According to DFT (LDA), a nanosheet of SO6I2 in C2/c, monoclinic (1 monolayer) has an ionization potential (IP) of 7.53 eV.